First-principles data

compound	space group	system	theory	remark	H2O dissociated-state energy with the fragments next to each other (r2SCAN meta-GGA) [eV]
(0001) Fe3InGe2 surface	#191	-	r2SCAN	on the Fe3In side of (0001), next to Fe	-1.39
(012) Mn3CoB4 surface	#6	-	r2SCAN	on the MnB side of (012), O next to Mn, H to B	-0.29
(001) NiPdTe surface	#129	-	r2SCAN	on (001), O next to Pd and Te, H to Pd	1.43
(001) ZrTa2N surface	#129	-	r2SCAN	on (001), O next to Zr, H to N	-1.01
Ni2TiSi	Fm-3m	(110) surface	r2SCAN	on (110), O next to Ti, H to Ni and Ti	-2.31
(11-22) Hf6N surface	#163	-	r2SCAN	on (11−22), next to Hf	-3.41
(010) AgGa surface	#59	-	r2SCAN	on (010), O next to Ga, H to Ag and Ga	0.24
(100) MgAg4In surface	#12	-	r2SCAN	on (100), next to Ag and Mg	-0.69
(11-20) MnFe6Ga6 surface	#166	-	r2SCAN	on (11−20), O next to Fe and Ga, H to Fe	-1.18
(010) Pr3Ni surface	#62	-	r2SCAN	on (010), O next to Pr, H to Ni and Pr	-2.93
(010) Nb3C surface	#59	-	r2SCAN	on (010), next to Nb	-3.61
Th2Ge	I4/mcm	(110) surface	r2SCAN	on the second side of (110), next to Th	-2.49